First-principles data

According to DFT-LDA, ordered Zr0.5Ti0.5O2 in #119 (-1% biaxial strain in the (001) plane) has an a-axis lattice constant of 3.822 Å, a unit-cell parameter c of 10.22 Å, a crystal density of 4.519 g/cm^3, an average nearest-neighbor distance of 1.961 Å, a shortest bond length from Ti to its first coordination sphere of 1.949 Å and a longest Ti–neighbour distance in the first coordination sphere of 1.959 Å. Experiment gives unstrained Zr0.5Ti0.5O2 (orthorhombic, Pbcn) a density of 5.06 g/cm³.
At the DFT (PBE) level, cubic lead titanium oxide (at 12 GPa) shows a theoretical minimum vertical band gap of 1.564 eV.